Simulation summary

RuNiSi4 (P4/mmm), (101) surface, 15.9 Å film by GGA-PBEsol (remark: doubtful: the cells may differ in a second way, such as a distortion that only some of them made, so their differences needn't come from the stated change) -> surface energy per unit area 1.28 J/m²
orthorhombic CGe₄Si₂Sn₃ (Imm2, No. 44), (100) face, slab thickness = 8.0 Å by PBE+D3(BJ) -> near-Fermi-level density of states (DOS, window half-width ≈ 0.2 eV) 0.398 states/eV per atom
monoclinic dicopper tin trisulfide (Cc, No. 9), (010) face, slab thickness = 5.7 Å by PBE+U (remark: doubtful: it includes the strain energy of another functional's geometry) -> surface energy per unit area 0.42 J/m²
tetragonal AsBaFe₂P (I4mm, No. 107), (100) face, slab thickness = 3.8 Å by r²SCAN (remark: doubtful: it includes the strain energy of another functional's geometry) -> surface energy per unit area 1.39 J/m²
rhombohedral Al₄As₃GaSb₂ (R3m, No. 160), (112̄0) face, slab thickness = 4.2 Å by GGA-PBEsol -> ionization potential 5.37 eV
orthorhombic AuHO₂ (Pmn2₁, No. 31), two-dimensional (2D) nanosheet, number of layers: 2 by rVV10 -> geometric thickness (center to center of the outermost atoms) 4.585 Å, average interlayer spacing 3.374 Å
Co2NiPt2CuAl6 (Pmm2) by r²SCAN -> total magnetic moment per atom 0.15 μB per atom
germanium-I, (001) face, slab thickness 5.7 Å, H-passivated by revPBE+D3(BJ) (remark: doubtful: it includes the strain energy of another functional's geometry) -> excess energy per unit surface area vs. the bulk and free H₂ molecules 0.958 J/m²
rhombohedral In₂PSb (R3m, No. 160), (112̄0) face, slab thickness = 6.7 Å by GGA-PBE -> surface energy per unit area 0.41 J/m²
CuAu-ordered AlAs₂Ga (P4̄m2, No. 115) by GGA-PBE -> theoretical E_g 0.86 eV
hexagonal Ag₃Sn (P6̄m2, No. 187) by LDA -> a 3.005 Å, lattice parameter c 9.237 Å
trigonal AgInSn (P3m1, No. 156), (112̄0) face, slab thickness = 5.2 Å by r2SCAN+D3(BJ) -> theoretical E_g 0.00 eV
orthorhombic HfN₃TiZr (Imm2, No. 44), (010) face, slab thickness = 6.7 Å by PET-MAD-S 1.6 (machine-learned potential) -> surface energy per unit area 1.42 J/m²
orthorhombic MoSeTe (Pmma, No. 51), In incorporated on the Mo sublattice (InMo) (next to 2 Se and 4 Te), 1-in-8 replacement by PBE0 -> theoretical electronic gap between occupied and empty levels 0.000 eV, total spin moment m_s of the cell 1 μB, maximum spin magnetic moment on a single atom 0.294 μB
trigonal tellurium (P3₁21, No. 152), (0001) face, slab thickness = 9.9 Å by GGA-PBE -> surface energy per unit area 0.34 J/m²
tetragonal Co₂Fe₃Ni (P4/mmm, No. 123) by GGA-PBE -> formation enthalpy -0.02 eV/atom